A neutral copper interstitial defect in GaBP2 (No. 160) (in-plane biaxial strain of +1.6%, (0001) orientation (pseudocubic {111}), 28-atom simulation cell) was studied in PBE (remark: doubtful: the moment doesn't fit the electron count, so bands are partly filled on this k-mesh), where its net spin magnetic moment per cell equals 0.566 μB and its largest atomic spin magnetic moment equals 0.042 μB.
Within PBEsol+D3(BJ), silver incorporated on the magnesium sublattice in ordered Mg0.5Zn0.5O (No. 115) (1-in-8 replacement) is found to have a net spin magnetic moment per cell of 1 μB and a largest atomic spin magnetic moment of 0.319 μB.